Formula	Space group	Theory	Result
RbSrAu2Sb2	P-3m1	r²SCAN+rVV10	energy above the convex hull of competing phases 2 meV/atom; Fermi-level density of states 0.21 per eV per atom
NaVO3 (sodium metavanadate)	Cc	r2SCAN	energy above the convex hull of competing phases 60 meV/atom
K3PO2S2	Pnma	r²SCAN+rVV10	energy above the convex hull of competing phases 29 meV/atom
SnSbSF3	P1	r2SCAN	energy above the convex hull of competing phases 73 meV/atom
GaRhO3	P6_3/mmc	r2SCAN	energy above the convex hull of competing phases -12 meV/atom
Mg2ScTaO6	R3	r²SCAN+rVV10	energy above the convex hull of competing phases 32 meV/atom; crystal binding energy relative to isolated atoms 6.63 eV atom⁻¹
LiCd2Br2Cl3	P3m1	r²SCAN+D4	energy above the convex hull of competing phases 36 meV/atom
La2O2Te (lanthanum oxytelluride)	I4/mmm	r²SCAN+rVV10	energy above the convex hull of competing phases -220 meV/atom
LaPaO4	R-3m	r2SCAN	energy above the convex hull of competing phases -139 meV/atom
Li5NdB16O28	P1	r2SCAN	energy above the convex hull of competing phases 41 meV/atom
galena (PbS)	Fm-3m	r²SCAN+rVV10	energy above the convex hull of competing phases -355 meV/atom
Si3N4 (silicon nitride)	Pnma	r2SCAN	energy above the convex hull of competing phases 43 meV/atom